Simulation summary

LDA predicts that NbIrCo2 in P4/mmm (-0.8% biaxial strain in the (110) plane) has a calculated band gap of 0.00 eV.
HSE gives orthorhombic CuNi₂Pt₂Ru₃ in Fmmm a volume per atom of 13.0 Å³ per atom.
HSE gives LiCuInAlTe4 in I-4 (+3% uniaxial strain along [110]) a calculated minimum direct band gap of 2.053 eV.
GGA-PBEsol gives monoclinic Al₂TaTi in P2/m (remark: without LO-TO splitting) a top zone-centre optical mode of 329 cm⁻¹.
SevenNet-l3i5 (machine-learned potential) gives Cs2SrMg2S4 in C2/m a ΔEf of -1.52 eV per atom.
DSH predicts that CdIn2SiN4 in I-42m has a calculated minimum direct band gap of 2.232 eV.
GGA-PBEsol predicts that rhombohedral Al₂GaIn₂N₅ in R3m (-1% axial strain in the [1-100] direction) (remark: doubtful) has a mean high-frequency relative permittivity of 6.463 and a zero-frequency electronic refractive index (directional average) of 2.542.
GGA-PBEsol predicts that MgZnSSe in Pmm2 has a volume per atom of 22.5 Å³ per atom.
GGA-PBEsol gives cubic Li₃TaTe₄ in P-43m a ΔEf of -0.59 eV per atom.
PBEsol+D3(BJ) gives monoclinic Al₃As₂Bi₂Ga in Cm a ΔEf of -0.01 eV per atom.
OFR2 gives orthorhombic Cu₃Ir in Pmmm a ΔEf of 0.12 eV per atom.
HSE predicts that orthorhombic Ge₂OSb₂ in Cmc2₁ has a calculated minimum direct band gap of 0.684 eV.
TPSS gives monoclinic NbPt₂S₆Se₂Ta in Cm (remark: doubtful: it includes the strain energy of another functional's geometry) an excess enthalpy over a mechanical mixture of Pm NbPtS₃Se and Pm TaPtS₃Se of -0.092 meV per atom.
r²SCAN gives Zn6S3Se2Te in P-4m2 (remark: doubtful) an orientationally averaged effective hole mass (harmonic average) of 0.488 m0.
r²SCAN gives orthorhombic K₂MgNa₂P₄Zn₃ in Fmm2 a lattice constant a of 8.291 Å, a unit-cell edge length b of 8.328 Å, a c lattice constant of 15.04 Å, a mass density of 2.997 g/cc, a mean NN distance of 2.698 Å and an avg. distance from K to its 13 NNs of 3.477 Å.
HSE gives zincblende cadmium sulfide (-2% axial strain in the [001] direction) a calculated band gap of 1.86 eV. Measurements on unstrained CdS (sphalerite, F-43m) find a band gap of 2.42 eV (298 K).
r²SCAN gives trigonal AlGa₂P₃ in P3m1 a calculated band gap of 1.75 eV.
GGA-PBEsol predicts that monoclinic AlAsB₃P₃ in Pm has a G_Hill of 96.11 GPa, a Hill-averaged Young's modulus of 230.9 GPa, a polycrystalline Poisson's ratio ν (Hill average) of 0.201, an empirical-model Hv of 14.51 GPa, a polycrystalline longitudinal elastic wave velocity vl of 8.782 km s⁻¹ and a polycrystalline transverse sound velocity of 5.371 km s⁻¹.
r²SCAN gives B2 RuV in Pm-3m (+3% equibiaxial strain in (110)) a mass density of 9.208 g/cc, a mean NN distance of 2.562 Å, a shortest Ru–neighbor distance in the first coordination shell of 2.562 Å, a longest center-to-vertex distance in the Ru coordination polyhedron of 2.664 Å and a strain component in the direction normal to (110) of -2.970 %.
HSE predicts that Co2PdSi2 in P4/mbm has a calculated band gap of 0.00 eV.
GGA-PBEsol predicts that Ga2AlP2As in I-4m2 (remark: without LO-TO splitting) has a top zone-centre optical mode of 431 cm⁻¹.
HSE predicts that SrPdCd4 in P-6m2 (on the lattice of SrPdAg4) has a calculated band gap of 0.00 eV.
HSE06+D3(BJ) predicts that monoclinic Bi₂OSe₂ in C2/m has a calculated band gap of 1.27 eV.
PET-OMat-S (machine-learned potential) gives monoclinic copper germanium sulfide in Cc (+1.5% equibiaxial strain in (001)) a volume per atom of 19.2 Å³ per atom.
PET-MAD-S 1.6 (machine-learned potential) predicts that KN3 in P4/mmm has a ΔEf of -0.22 eV per atom. As measured, KN3 (I4/mcm) has a formation enthalpy of -0.33 kcal/mol.
GGA-PBEsol gives GaAlAs2 in P3m1 a volume per atom of 22.8 Å³ per atom.
PBEsol+D3 predicts that wurtzite cadmium selenide (+2% equibiaxial strain in (10-10)) has a calculated minimum direct band gap of 0.461 eV. When unstrained CdSe (α, P63mc) is measured, the band gap is 1.74 eV (298 K).
r²SCAN predicts that orthorhombic cesium lead bromide in Cmcm has a wavenumber of the lowest-lying optical phonon at the Brillouin zone centre (negative if imaginary) of 24.20 cm⁻¹, a mean high-frequency relative permittivity of 3.778 and a zero-frequency electronic refractive index (directional average) of 1.944.
GGA-PBEsol predicts that tetragonal BaGa₃La₂ in P4/mmm has a calculated band gap of 0.00 eV.
HSE predicts that CdZn3Se4 in P-43m has a volume per atom of 24.5 Å³ per atom.
r²SCAN gives Ti2VSi3 in Amm2 (+0.8% biaxial strain in the (100) plane) a volume per atom of 14.0 Å³ per atom.
r²SCAN gives rhombohedral CGe₃ in R-3m (+0.8% equibiaxial strain in (0001)) a strain component in the direction normal to (0001) of -0.251 %.